Simulation summary

diamond cubic silicon in Fd-3m, Zn_Si-Oᵢ pair, charge -1, spin 1/2, about Cs symmetry, nucleus: Si with 3 Si at 2.33 to 2.36 Å and 1 Zn at 2.36 Å, 3.46 Å from the atom with the most spin by PBEsol on HSE06 geometries → integrated spin magnetization in the atom's Voronoi volume 0.112 electrons
one Sn atom on free-standing monolayer 1H-WS2 with O in place of one S of the upper face by r²SCAN+rVV10 (remark: this method missed its lab check) → maximum binding energy over all sites, relative to the free atom (positive = bound) 1.06 eV, ETS (through-sheet penetration, free atom = 0) 5.83 eV, formation energy at the most stable site, referenced to bulk Sn 2.33 eV, transition-state energy for passing through the sheet, relative to bulk Sn 9.22 eV, ΔE_min (ref. adatom on pristine sheet) -0.05 eV, energy change from an adatom on the pristine sheet to the transition state for crossing the sheet 6.85 eV
suspended 12-cation-layer-thick TiO₂ membrane cut parallel to the (100) plane of anatase (I41/amd), zero adsorbate coverage by r²SCAN+rVV10 (remark: this method missed its lab check) → percent change in the distance between cation planes 7 and 8 with respect to the bulk (counting from the side with the higher vacuum level) -3.3 %, percent change in the distance between cation planes 8 and 9 with respect to the bulk (counting from the side with the higher vacuum level) 4.7 %, percent change in the distance between cation planes 9 and 10 with respect to the bulk (counting from the side with the higher vacuum level) -6.6 %, percent change in the distance between cation planes 10 and 11 with respect to the bulk (counting from the side with the higher vacuum level) 11.0 %, percent change in the distance between cation planes 11 and 12 with respect to the bulk (counting from the side with the higher vacuum level) -13.9 %
gaseous As(OEt), name: ethoxoarsenic by PBE0-D3(BJ)//ωB97X-D3(BJ) (remark: the singlet is spin-contaminated, so the true gap is probably about twice this) → singlet energy relative to the triplet (without ZPE) 0.28 eV
Si–Ge bond cleavage in SiH₂(OH)-GeH₃ (a cluster model of SiGe) by HF in aqueous solution, with 3 extra explicit water molecules and 1 M etchant, via an associative route by ωB97M-V/SMD//B3LYP-D4 (remark: this method missed its lab check; the change with temperature is unreliable; ωB97M-V's barriers for Ge and SiGe are far above those from measured etch rates) → activation free energy at 80 °C (largest rise from the reactants or any earlier minimum) 68.6 kJ mol⁻¹, log₁₀(k_TST/s⁻¹) per bond (80 °C, [etchant] = 1 M) 2.7
Mo(110) with a terrace I density of 0.9 per nm², etch step *Mo + *I → MoI(g) (the Mo is an adatom, and takes I from the terrace), 1.12 nm² surface cell by transition-state theory on RPBE//r²SCAN+rVV10 (remark: not checked against measurements; the products lie above the transition state) → log10 of the rate constant for crossing the barrier (in s⁻¹) at 25 °C 8.3, log10 of the rate constant for crossing the barrier (in s⁻¹) at 250 °C 10.1, log10 of the rate constant for crossing the barrier (in s⁻¹) at 600 °C 11.0
Sn_W–V_Se complex in free-standing monolayer 2H-WSe₂ by HSE (remark: such sites, shapes and spins missed their lab check) → shortest Sn–Se bond length, charge state -1 2.73 Å, net Bader charge of Sn in the -1 charge state 0.96 e, net spin magnetic moment (q = -2) 0.0 μB, shortest Sn–Se bond length, charge state -2 2.73 Å, net Bader charge of Sn in the -2 charge state 0.98 e
alpha-quartz SiO2 in P3221, Al on Si's site next to a vacancy of O, charge 0, spin 1/2, about C1 symmetry, nucleus: Si with 3 O at 1.60 to 1.61 Å, with the most spin by PBEsol on HSE06 geometries (remark: this charge is never the stable one; the isotropic part lacks core polarization) → isotropic hyperfine constant a(²⁹Si) -694 MHz, anisotropic part b of the silicon-29 hyperfine interaction (where A∥ = a + 2b) -41.3 MHz
the gas-phase dissociation SnMe3(CH2SiMe3) → SnMe2(CH2SiMe3) + CH3 by B2GP-PLYP-D3(BJ)//ωB97X-D3(BJ) (remark: not checked against measurements) → energy required to break the bond at T = 0 K 2.91 eV
reaction Rh(EtCp)(chd)* → Rh(cyclo[CH2CHCHCHCHCH])(EtCp)* + H* on Rh(211), chd: 1,3-cyclohexadiene by harmonic transition-state theory on r²SCAN+rVV10//rev-vdW-DF2 (remark: the same calculation in rev-vdW-DF2 missed its lab check on barriers; a bond is so stretched that an adsorbate may be little more than its pieces; the slab's lower magnetic state isn't used; further bonds break past the saddle) → log10 of the backward rate constant in site⁻¹ s⁻¹ at 300 °C and unit coverages -7.0
gas-phase dissociative ionization e⁻ + Sn(tBu)(NMe2)2 → Sn(tBu)(NMe2) + NMe2⁺ + 2 e⁻ by B2GP-PLYP-D3(BJ)//ωB97X-D3(BJ) (remark: not checked against measurements; a ground state's spin is unsure; the ion is taken intact, though it has a lower isomer) → Eth (thermochemical, 0 K) 9.98 eV
bare Ru(0001), Ta atom (bonded to 5 F, and to Ru of the surface) of intact adsorbed TaF5, coverage 0.99 per nm² by r²SCAN ΔSCF on r²SCAN+rVV10 geometries (remark: its lab check passed, but had no case like this; its calibration, in a metal, may not carry over; less sure for a transition metal in a compound) → Ta 4f7/2 XPS peak position on a Fermi-referenced binding-energy scale calibrated with one measured line 25.76 eV
O vacancy near the interface of SiO₂ on Si-strained Si₀.₇₅Ge₀.₂₅(110), 0.6 Å from interface 2 in a-SiO₂, coordinated by 2 Si by HSE (remark: one site in one model; one charge is only metastable; not converged with the cell's size; this method missed its lab check) → thermodynamic transition level ε(+2/0) relative to the valence band maximum of amorphous SiO₂ 2.36 eV, conduction band minimum of amorphous SiO₂ minus the (+2/0) charge transition level 5.11 eV
pristine copper (111) substrate, surface Cu atom (bonded to 9 Cu, and to O of the adsorbate; 0.1 Å above the adsorbate-free surface's top heavy atom; one of 3 alike) beside adsorbed atomic O, 1.14 nm⁻² coverage by PBEsol ΔSCF on r²SCAN+rVV10 geometries → Cu 2p3/2 XPS peak position on a Fermi-referenced binding-energy scale calibrated with one measured line 932.43 eV, binding energy offset of the copper 2p3/2 photoemission peak from the substrate's own peak -0.38 eV
monoclinic HfO2 in P21/c, Mg on Hf's site next to Sn on Hf's site, charge 0 by r²SCAN → Bader partial charge q on one hafnium atom lying 4.4 Å from the defect center 2.65 e, Bader partial charge q on one hafnium atom lying 4.5 Å from the defect center 2.63 e
wurtzite AlN with O on 6.25% of the anion sites and compensating vacancies on 2.08% of the cation sites, (0001) film at -2% biaxial strain, Al47N45O3 cell by GGA-PBEsol (remark: not checked against measurements) → static dielectric constant in the c-plane, strain-clamped 7.78, ε33^S (static) 9.40